Calculated properties

| Formula | Symmetry | Case | Method | Remark | Result |
|---|---|---|---|---|---|
| La$_{5}$AuSn$_{2}$ | Pbam, orthorhombic | Sn-site Sb, 25% Sb doping | PBEsol | - | density of electronic states g(E) within roughly 0.4 eV on either side of the Fermi level 1.074 states/eV per atom |
| Y$_{3}$IrPdAgIn$_{3}$ | P3, trigonal | - | PBEsol | - | density of electronic states g(E) within roughly 0.4 eV on either side of the Fermi level 0.560 states/eV per atom |
| Nb4AlC3 | P63/mmc | - | r²SCAN | - | density of electronic states g(E) within roughly 0.4 eV on either side of the Fermi level 0.312 states/eV per atom |
| Ru3Ir2Cu2Al3 | P-1 | - | r2SCAN+SOC | - | density of electronic states g(E) within roughly 0.4 eV on either side of the Fermi level 0.842 states/eV per atom |
| CaY$_{2}$InN | P4/mmm, tetragonal | Ca-site Hf, 25% Hf doping | r2SCAN+SOC | - | density of electronic states g(E) within roughly 0.4 eV on either side of the Fermi level 0.310 states/eV per atom |
| Ta2Sn2S7Se | P3m1 | As substituting for S (site 1 of 7), 1 in 28 | r2SCAN+D3(BJ) | - | density of electronic states g(E) within roughly 0.4 eV on either side of the Fermi level 0.321 states/eV per atom |
| Ti$_{4}$InGeC$_{2}$ | P$\bar{6}$m2, hexagonal | neutral Ti monovacancy (site 1 of 2), cell size N$_{atoms}$ = 32 | r2SCAN+rVV10 | doubtful: the average over energy may be far from the value at the Fermi level itself, and can even change the other way | density of electronic states g(E) within roughly 0.4 eV on either side of the Fermi level 0.389 states/eV per atom |
| VMo$_{2}$CrN$_{4}$ | P$\bar{6}$m2, hexagonal | - | r2SCAN+rVV10 | - | density of electronic states g(E) within roughly 0.4 eV on either side of the Fermi level 0.465 states/eV per atom |
| Ni$_{2}$Sn$_{3}$ | P6$_{3}$/mmc, hexagonal | - | rMS-RPBEl | - | density of electronic states g(E) within roughly 0.4 eV on either side of the Fermi level 0.340 states/eV per atom |
| Pd$_{7}$BiAs$_{2}$ | Fmmm, orthorhombic | neutral Pd monovacancy (10-fold site), cell size N$_{atoms}$ = 30 | r²SCAN | - | density of electronic states g(E) within roughly 0.4 eV on either side of the Fermi level 0.456 states/eV per atom |
| USbBi | P4/nmm, tetragonal | Sb-site Ge, site fraction 1/8 | PBEsol | - | density of electronic states g(E) within roughly 0.4 eV on either side of the Fermi level 2.261 states/eV per atom; spin polarization near E$_{F}$ 2.09 %; total magnetic moment per cell 0.450 μB; largest single-site spin moment (m$_{max}$) 1.970 μB |
| B2 PdCu | - | - | HSE06 | doubtful: the average over energy may be far from the value at the Fermi level itself, and can even change the other way | density of electronic states g(E) within roughly 0.4 eV on either side of the Fermi level 0.418 states/eV per atom |
| MnNiN2 | I-42d | Zn substituting for Ni, 1 in 8 | PBEsol | - | density of electronic states g(E) within roughly 0.4 eV on either side of the Fermi level 0.677 states/eV per atom |
| Nb$_{4}$VW$_{3}$ | Cmmm, orthorhombic | - | r2SCAN+SOC | - | density of electronic states g(E) within roughly 0.4 eV on either side of the Fermi level 0.966 states/eV per atom; alloy formation enthalpy from the Cmmm parent compounds V$_{5}$W$_{3}$ and Nb$_{5}$W$_{3}$ 29.49 meV/atom |
| PtPd | P-6m2 | neutral Pd vacancy, 36-atom cell | r²SCAN | - | density of electronic states g(E) within roughly 0.4 eV on either side of the Fermi level 1.587 states/eV per atom |
| MoCoNi$_{2}$Si$_{5}$ | I$\bar{4}$m2, tetragonal | neutral Ni on the Co site, cell size N$_{atoms}$ = 45 | PBEsol | - | density of electronic states g(E) within roughly 0.4 eV on either side of the Fermi level 0.458 states/eV per atom |
| Zr$_{5}$NbBC$_{4}$ | C2/m, monoclinic | - | HSE06 | - | density of electronic states g(E) within roughly 0.4 eV on either side of the Fermi level 0.251 states/eV per atom; alloy formation enthalpy from the C2/m parent compounds Zr$_{5}$NbC$_{5}$ and Zr$_{5}$NbB$_{5}$ -27.46 meV/atom |
| L12 FePd$_{3}$ | Pm$\bar{3}$m, cubic | Pd-site Ag, site fraction 1/24 | r²SCAN | - | density of electronic states g(E) within roughly 0.4 eV on either side of the Fermi level 0.741 states/eV per atom; spin polarization near E$_{F}$ -47.34 %; total magnetic moment per cell 35.01 μB; largest single-site spin moment (m$_{max}$) 3.494 μB |
| Mo2GaC MAX phase | P63/mmc | Pd substituting for Ga, 1 in 8 | PBEsol | - | density of electronic states g(E) within roughly 0.4 eV on either side of the Fermi level 0.593 states/eV per atom |
| LaPtGaN | P4/nmm, tetragonal | - | HSE06 | - | density of electronic states g(E) within roughly 0.4 eV on either side of the Fermi level 0.264 states/eV per atom |
| La$_{4}$BiAsSe$_{2}$ | P2/m, monoclinic | Bi-site Pb, 25% Pb doping | vdW-DF3-opt1 | - | density of electronic states g(E) within roughly 0.4 eV on either side of the Fermi level 0.429 states/eV per atom |
| Mg$_{2}$In$_{9}$Ga | P4/mmm, tetragonal | neutral interstitial In, cell size N$_{atoms}$ = 24 | optB88-vdW | doubtful | density of electronic states g(E) within roughly 0.4 eV on either side of the Fermi level 0.388 states/eV per atom |
| Fe$_{6}$BSi$_{2}$ | P31m, trigonal | - | HSE06 | - | density of electronic states g(E) within roughly 0.4 eV on either side of the Fermi level 0.271 states/eV per atom; spin polarization near E$_{F}$ -46.42 %; largest single-site spin moment (m$_{max}$) 2.687 μB |
| WTiO$_{4}$ | I$\bar{4}$m2, tetragonal | O-site N (next to 2 Ti and 1 W), 12.5% N doping | PBEsol | doubtful: the cells may differ in a second way, such as a distortion that only some of them made, so their differences needn't come from the stated change | density of electronic states g(E) within roughly 0.4 eV on either side of the Fermi level 0.204 states/eV per atom |